{"compound": "PtIr2Cu3", "space_group": "#187", "system": "(0001) biaxial strain, ε = +2.25%", "method": "GGA-PBEsol", "lowest zone-centre optic mode frequency (negative when imaginary) [1/cm]": 44.78}
{"compound": "InAlTe3", "space_group": "#11", "system": "shear strain of +1.2% between the [010] and [001] directions", "method": "HSE06+D3", "lowest zone-centre optic mode frequency (negative when imaginary) [1/cm]": 12.20}
{"compound": "Mg2Be3S4Se", "space_group": "Imm2", "method": "r²SCAN", "lowest zone-centre optic mode frequency (negative when imaginary) [1/cm]": 66.34, "⟨ε_∞⟩": 4.593, "n_avg (long-wavelength limit, mean over directions)": 2.143}
{"compound": "SrPb5Te6", "space_group": "C2/m", "system": "at 1.5 GPa", "method": "r²SCAN", "lowest zone-centre optic mode frequency (negative when imaginary) [1/cm]": 36.46, "⟨ε_∞⟩": 17.22, "n_avg (long-wavelength limit, mean over directions)": 4.149}
{"compound": "Mg2Hg2SSe3", "space_group": "#156", "system": "(10-10) biaxial strain, ε = -3%", "method": "GGA-PBEsol", "lowest zone-centre optic mode frequency (negative when imaginary) [1/cm]": 16.02}
{"compound": "InAl2BN4", "space_group": "P-42m", "system": "at 10 GPa", "method": "GGA-PBEsol", "lowest zone-centre optic mode frequency (negative when imaginary) [1/cm]": 208.2, "κ_l,avg (300 K) [W/m·K]": 68.00, "lattice contribution to the thermal conductivity normal to the c axis at room temperature [W/m·K]": 71.26, "κ_L,c(300 K) [W/m·K]": 61.47, "average lattice thermal conductivity of the isotopically pure crystal at room temperature [W/m·K]": 68.78}
{"compound": "HfPt2Ga", "space_group": "#194", "method": "r²SCAN", "lowest zone-centre optic mode frequency (negative when imaginary) [1/cm]": 61.84}
{"compound": "Ti2NiAu", "space_group": "#99", "system": "(100) biaxial strain, ε = +1.2%", "method": "r²SCAN", "lowest zone-centre optic mode frequency (negative when imaginary) [1/cm]": 120.2}
{"compound": "CrGaV2O8", "space_group": "#12", "method": "GGA-PBEsol", "lowest zone-centre optic mode frequency (negative when imaginary) [1/cm]": 162.3}
{"compound": "Sc4SiO8", "space_group": "#12", "method": "SevenNet-l3i5 (machine-learned potential)", "lowest zone-centre optic mode frequency (negative when imaginary) [1/cm]": -201.5}
{"compound": "InGaSbP", "space_group": "#129", "method": "r²SCAN", "lowest zone-centre optic mode frequency (negative when imaginary) [1/cm]": 37.35}
{"compound": "LuInOSe2", "space_group": "P4/nmm", "system": "on the lattice of LaInOSe2", "method": "GGA-PBEsol", "lowest zone-centre optic mode frequency (negative when imaginary) [1/cm]": -32.25}
{"compound": "Mo3Ru5", "space_group": "P-6m2", "method": "PET-OMAD-S (machine-learned potential)", "lowest zone-centre optic mode frequency (negative when imaginary) [1/cm]": 50.41}
{"compound": "Li2BaSrSb2", "space_group": "P-3m1", "system": "on the lattice of Li2BaCaSb2", "method": "r²SCAN", "lowest zone-centre optic mode frequency (negative when imaginary) [1/cm]": 76.61}
{"compound": "SrCo2P2", "space_group": "#154", "method": "SevenNet-l3i5 (machine-learned potential)", "lowest zone-centre optic mode frequency (negative when imaginary) [1/cm]": 94.55}
{"compound": "ZrAuIn", "space_group": "P63/mmc", "method": "GGA-PBEsol", "lowest zone-centre optic mode frequency (negative when imaginary) [1/cm]": 38.61, "basal-plane ρ_e-ph at room temperature [micro-ohm cm]": 34.38, "300 K lattice-scattering resistivity along c [micro-ohm cm]": 38.97, "electron-phonon coupling constant λ": 0.402, "electron mean free path λ (300 K) [nm]": 6.618}
{"compound": "WAlO4", "space_group": "#12", "system": "(001) biaxial strain, ε = -2%", "method": "PET-OMAD-S+D3(BJ) (machine-learned potential)", "lowest zone-centre optic mode frequency (negative when imaginary) [1/cm]": 131.9}
{"compound": "Cu10CoNi", "space_group": "#139", "system": "fixed Ir10CoNi cell", "method": "r²SCAN", "remark": "doubtful: the result may have an error that comes from the set-up or the analysis", "lowest zone-centre optic mode frequency (negative when imaginary) [1/cm]": -212.6}
{"compound": "Sr3Ga2O6", "space_group": "#139", "method": "r²SCAN", "lowest zone-centre optic mode frequency (negative when imaginary) [1/cm]": 85.74}
{"compound": "InGa2AlAs4", "space_group": "I-4", "method": "r²SCAN", "lowest zone-centre optic mode frequency (negative when imaginary) [1/cm]": 75.96, "κ_l,avg (300 K) [W/m·K]": 22.09, "lattice contribution to the thermal conductivity normal to the c axis at room temperature [W/m·K]": 22.94, "κ_L,c(300 K) [W/m·K]": 20.40, "average lattice thermal conductivity of the isotopically pure crystal at room temperature [W/m·K]": 22.26}
{"compound": "ZrRh2Ag", "space_group": "#123", "method": "rev-vdW-DF2", "lowest zone-centre optic mode frequency (negative when imaginary) [1/cm]": 118.1}
{"compound": "calcium disulphide", "space_group": "#15", "method": "r²SCAN", "lowest zone-centre optic mode frequency (negative when imaginary) [1/cm]": 93.81, "⟨ε_∞⟩": 5.786, "n_avg (long-wavelength limit, mean over directions)": 2.405}
{"compound": "KFeO6Cl", "space_group": "#149", "method": "HSE", "lowest zone-centre optic mode frequency (negative when imaginary) [1/cm]": 101.2}
{"compound": "V2MoO8", "space_group": "#35", "system": "(001) biaxial strain, ε = -1%", "method": "r²SCAN", "lowest zone-centre optic mode frequency (negative when imaginary) [1/cm]": -121.0, "⟨ε_∞⟩": 5.420, "n_avg (long-wavelength limit, mean over directions)": 2.328}
{"compound": "LuAgO", "space_group": "#129", "method": "HISS", "lowest zone-centre optic mode frequency (negative when imaginary) [1/cm]": 38.07}
{"compound": "Ti3C2Ga MAX phase", "method": "PET-OMAD-S (machine-learned potential)", "lowest zone-centre optic mode frequency (negative when imaginary) [1/cm]": 75.44}
{"compound": "CrRh2", "space_group": "#71", "method": "MACE-MPA-0 (machine-learned potential)", "remark": "not the ground state", "lowest zone-centre optic mode frequency (negative when imaginary) [1/cm]": 135.6}
{"compound": "Sn2Ge2SSe3", "space_group": "#6", "system": "(001) biaxial strain, ε = +1%", "method": "r²SCAN+rVV10", "lowest zone-centre optic mode frequency (negative when imaginary) [1/cm]": 37.03}
{"compound": "BaCaAs2", "space_group": "#187", "system": "uniaxial [1-100] strain of +1%", "method": "HSE", "lowest zone-centre optic mode frequency (negative when imaginary) [1/cm]": 97.85}
{"compound": "VRuGe", "space_group": "#187", "system": "fixed NbRuGe cell", "method": "GGA-PBEsol", "lowest zone-centre optic mode frequency (negative when imaginary) [1/cm]": 86.68}
{"compound": "LiLa2CuO2S2", "space_group": "#115", "method": "SevenNet-0 (machine-learned potential)", "lowest zone-centre optic mode frequency (negative when imaginary) [1/cm]": 61.92}
{"compound": "Rh3PdGa2", "space_group": "#164", "method": "GGA-PBEsol", "lowest zone-centre optic mode frequency (negative when imaginary) [1/cm]": 107.9}